First-principles data

hybrid DFT (HSE06) gives a Ga vacancy decorated with 2 H atoms near the Al2O3/GaN(0001) interface (Ga-face GaN(0001)/Al2O3, interface no. 1, 3.4 Å on the GaN side) (remark: one site in one model; not checked against measurements) a binding energy (positive if bound) relative to 2 separate atoms of interstitial H 5.1 Å into the GaN (Fermi level at the CBM of GaN) of 6.17 eV.